When Sc2ZrCu4Ge4 (Immm) is calculated with r²SCAN, the shortest Cu–Ge distance is 2.39 Å, the shortest Zr–Ge distance is 2.82 Å and the shortest Sc–Ge distance is 2.87 Å.

When Na2CoS2 (Ibam, No. 72) is calculated with r²SCAN, the shortest Co–S distance is 2.30 Å and the shortest Na–S distance is 2.79 Å.

When CrCm2SbO7 (Imma, No. 74) is calculated with r²SCAN+U, the shortest Sb–O distance is 1.98 Å, the shortest Cr–O distance is 2.03 Å and the Cm–O nearest-neighbor distance is 2.23 Å.

When Tb3NiGe2 (Pnma, No. 62) is calculated with r²SCAN, the shortest Ni–Ge distance is 2.50 Å and the shortest Tb–Ni distance is 2.81 Å.

When PbGaPuO5 (C2/c) is calculated with r²SCAN+U, the shortest Ga–O distance is 1.85 Å, the shortest Pu–O distance is 2.11 Å and the shortest Pb–O distance is 2.43 Å.

When C8H12O2 (P21, No. 4) is calculated with r²SCAN+rVV10, the shortest H–O distance is 0.98 Å, the shortest C–H distance is 1.09 Å, the shortest C–O distance is 1.23 Å and the minimum C–C interatomic distance is 1.35 Å.

We ran r²SCAN on CaIr2 (P63/mmc, No. 194) and found that its minimum Ir–Ir interatomic distance is 2.60 Å and its shortest Ca–Ir distance is 3.09 Å.

When LaSbTe (I4/mmm, No. 139) is calculated with r²SCAN+rVV10, the minimum Sb–Sb interatomic distance is 3.10 Å and the shortest La–Te distance is 3.24 Å.

When ordered Na0.5Li0.5TlI2 (P2/m, No. 10) is calculated with r²SCAN+rVV10, the shortest Li–I distance is 3.08 Å, the shortest Na–I distance is 3.17 Å and the shortest Tl–I distance is 3.43 Å.

We ran r²SCAN+rVV10 on niobium ditelluride (P63/mmc, No. 194) and found that its shortest Nb–Te distance is 2.80 Å.

We ran r²SCAN on Ti8Ga4CN3 (P-3m1, No. 164) and found that its shortest Ti–N distance is 2.08 Å, its shortest Ti–C distance is 2.09 Å and its shortest Ti–Ga distance is 2.77 Å.

We ran r²SCAN on Ag4O3 (C2/c, No. 15) and found that its shortest Ag–O distance is 2.07 Å.

When KMnP (P4/nmm) is calculated with r²SCAN+rVV10, the shortest Mn–P distance is 2.49 Å and the shortest K–P distance is 3.26 Å.

We ran r²SCAN on scheelite-type CsRuO4 (I41/a, No. 88) and found that its shortest Ru–O distance is 1.72 Å and its shortest Cs–O distance is 3.12 Å.

When BaUZrO6 (P-31c, No. 163) is calculated with r²SCAN, the shortest U–O distance is 2.08 Å, the shortest Zr–O distance is 2.10 Å and the shortest Ba–O distance is 2.74 Å.

When BaCo2S3 (Cmcm) is calculated with r²SCAN, the shortest Co–S distance is 2.23 Å and the shortest Ba–S distance is 3.35 Å.